At the r2SCAN+rVV10 level, Ni(001) on B2O3(01−11) (trigonal boria structure) shows a spacing of 1.89 Å.
At the r2SCAN+rVV10 level, Zr(0001) on Ta-ended Ta2N(0001) (ε-Fe2N structure) shows a spacing of 2.39 Å.
According to r2SCAN+rVV10, Sn(100) on HfGeO4(112) (scheelite structure) has a spacing of 2.09 Å.
According to r2SCAN+rVV10, Ru(0001) on CdF2(110) (fluorite structure) has a spacing of 2.17 Å.
At the r2SCAN+rVV10 level, the Hf-terminated orthorhombic perovskite-structured SrHfO3(101)/TiN(001) interface shows a spacing of 2.11 Å.
According to r2SCAN+rVV10, the Sr-terminated orthorhombic perovskite-structured SrZrO3(101)/Ni(111) interface has a spacing of 2.43 Å.
At the r2SCAN+rVV10 level, the β-YF3-structured YF3(111)/Ni(001) interface shows a spacing of 1.91 Å.
At the r2SCAN+rVV10 level, the C-terminated antiperovskite-structured Ti3AlC(001)/Al(111) interface shows a spacing of 1.87 Å.
At the r2SCAN+rVV10 level, the rock salt-structured TaC(001)/Co(0001) interface shows a spacing of 2.01 Å.
At the r2SCAN+rVV10 level, the ZrO2(−111) (baddeleyite type)/Ru(0001) interface shows a spacing of 1.85 Å.
At the r2SCAN+rVV10 level, the rock salt-structured MgO(001)/Sr(111) interface shows a spacing of 3.44 Å.
According to r2SCAN+rVV10, the scheelite-structured CaWO4(112)/Ir(001) interface has a spacing of 1.39 Å.